NiIrVS$_{4}$ [No. 74]; r2SCAN+SOC; magnetocrystalline anisotropy K: 1.83 MJ/m³; E$_{MCA}$: 0.67 meV per magnetic atom
Ti$_{3}$TaGa$_{2}$C$_{2}$ [No. 156]; DFT (r2SCAN) (remark: metallic, and in good metals electrons carry most of the heat); electronic heat conductivity λ$_{e}$ at 300 K by the Wiedemann–Franz–Lorenz law: 24 W m-1 K-1; ratio of bulk to shear moduli (K/G): 1.36; compressional wave velocity: 6.67 km/s; transverse acoustic velocity: 4.07 km/s; average elastic wave velocity v$_{m}$: 4.49 km/s; T$_{D}$: 559 K; minimum lattice contribution to the thermal conductivity: 1.4 W m-1 K-1
K$_{2}$MgCrF$_{6}$ [No. 139]; r2SCAN+U; cell volume per atom: 13.6 A^3/atom
Ba2PtAuAs2 [P-6m2]; r2SCAN+rVV10; ε$_{2}$ at 3 eV excluding the intraband (Drude) term: 5.9; ε$_{2}$ at 5 eV excluding the intraband (Drude) term: 7.2
Tl6Fe3Br14 [P1]; r2SCAN+U+rVV10; hull distance: 24 meV atom⁻¹; crystallographic density D$_{x}$: 5.57 g/cc; heat of formation with spin-orbit effects included: -0.793 eV per atom
BaCuAs [P-6m2]; r2SCAN+rVV10; ΔE(VB1–VB2): 0.00 eV
BaLaMgRuO$_{6}$ [No. 82], 99Ru Mössbauer spectrum; DFT (r2SCAN); Ru isomer shift relative to Ru metal: 0.06 mm/s; eQV_zz(Ru): -0.04 mm/s; Ru-site V$_{zz}$: -0.53 ×10²¹ V/m²; η of the EFG at Ru: 0.06
La$_{8}$Co$_{3}$ [No. 148]; DFT (r2SCAN); m(Co): 0.15 Bohr magnetons